crystal	theory	remark	result
Hf(0001)/rock salt-type LiF(110) stack	r²SCAN+rVV10	this method failed a lab check: a work of adhesion's change between two substrates	work of separation 0.870 J/m²; work of adhesion (at most twice the metal's surface energy) 0.872 J/m²; contact angle 127 degrees
cubic CaSe(100)/cubic ZrOS(100)	r²SCAN+rVV10 with HSE06 band edges	-	valence offset (film less substrate) 0.882 eV; conduction offset (film less substrate) 0.247 eV
vertical PtTeSe/PdS2 heterostructure of monolayers	r²SCAN+rVV10	-	binding energy 16.4 meV/Å²; spacing 3.19 Å; interface dipole 0.152 eV
NiSb on ZnS(001)	r²SCAN	-	interface energy 1.13 J/m²
TiN(001)/Sr-terminated orthorhombic perovskite-type SrZrO3(010) stack	r²SCAN+rVV10 with HSE06 band edges	-	electron barrier 0.574 eV
cubic In2O3(100) on a trigonal SiO2(01-11) substrate	r²SCAN+rVV10	-	shortest distance across 1.58 Å
cubic TmMg(110) on a tetragonal Ga2Te5(121) substrate	r²SCAN+rVV10	this method failed a lab check: work of separation	work of separation 2.06 J/m²
Fd-3m NdMg2(100) on F-43m AlSb(100), fit 2	r²SCAN+rVV10 with HSE06 band edges	this method failed a lab check: a barrier's change between two metals on one substrate; 4f levels left out	electron barrier 0.704 eV; hole barrier 0.851 eV